Crystal & Symmetry & System & Method & Remark & Result \\
\hline
rooseveltite (bismuth arsenate) & - & As self-interstitial (Asᵢ), growth conditions most conducive to defect formation & r2SCAN with HSE06 band edges & - & formation energy in the -1 charge state with the Fermi level at the valence band maximum 7.14 eV \\
Al2GeSe & I-42d & N on Ge's site, in the growth that favours it most & r2SCAN with HSE06 band edges & - & formation energy in the +1 charge state with the Fermi level at the valence band maximum 1.51 eV; formation energy in the 0 charge state with the Fermi level at the valence band maximum 2.97 eV; formation energy in the -1 charge state with the Fermi level at the valence band maximum 3.91 eV \\
KZn4P3 & R-3m & Li on Zn's site, site 6c at 0 0 0.2, in the growth that favours it most & r2SCAN with HSE06 band edges & - & formation energy in the +1 charge state with the Fermi level at the valence band maximum 1.04 eV; formation energy in the 0 charge state with the Fermi level at the valence band maximum 0.40 eV; formation energy in the -1 charge state with the Fermi level at the valence band maximum 0.41 eV \\
GaAl₃N₄ & P4̄3m, cubic & substitutional C on the N site (CN), growth conditions most conducive to defect formation & r2SCAN with HSE06 band edges & - & energy of defect formation with the Fermi level at the gap centre 2.99 eV \\
schafarzikite-type zinc antimonite & - & substitutional F on the O site (FO), Wyckoff position 8h (0.14, 0.4, 0) & r2SCAN with HSE06 band edges & - & ZPL (h⁺ capture at q = 0) 3.13 eV; reorganisation energy λ for hole capture by a centre of charge 0 0.52 eV; average phonon energy ⟨ħω⟩ for hole trapping at a defect of charge 0 50 meV; HR factor S, lower limit (h⁺ capture, charge state 0) 10.3; classical barrier ΔEb for non-radiative hole capture in the 0 charge state 3.33 eV; PL peak position for radiative hole capture by the 0 charge state 2.62 eV \\
Pd3P2S8 & P-3m1 & self-trapped electron & r2SCAN+rVV10 & no self-trapped carrier was found & trapping energy 0.00 eV \\
MgTe₁₋ₓSeₓ (x = 0.756) & F4̄3m, cubic & random solid solution & r2SCAN+rVV10 & - & enthalpy of formation -1.33 eV per atom \\
KPaI₆ & C2/m, monoclinic & - & r2SCAN+rVV10 & - & enthalpy of formation -1.20 eV per atom \\
Na2CdCl4 & Pbam & (010) surface, ending in Na over Cl, from the bulk band edges & r²SCAN & - & EA 3.18 eV \\
Al2O3 & - & O migration by the vacancy mechanism, corundum, charge +2 & HSE06 & not checked against measurements & 1NN hop barrier (d = 2.53 Å) 0.98 eV \\
Cu₂GaAlO₄ & P3̄m1, trigonal & H at an interstitial site (Hᵢ) & HSE06 & - & (+1/0) thermodynamic transition level above the valence band edge 0.73 eV; (+1/0) thermodynamic transition level below the conduction band edge 2.15 eV; (0/-1) thermodynamic transition level above the valence band edge 2.19 eV; (0/-1) thermodynamic transition level below the conduction band edge 0.69 eV \\
CsSm(CO3)2 & C2/c & O vacancy, site 8f at 0.24 0.47 0.37 & r2SCAN with HSE06 band edges & further charges may be stable; 4f levels left out & (+2/0) thermodynamic transition level above the valence band edge 2.70 eV; (+2/0) thermodynamic transition level below the conduction band edge 3.35 eV; (0/-1) thermodynamic transition level above the valence band edge 5.48 eV; (0/-1) thermodynamic transition level below the conduction band edge 0.56 eV \\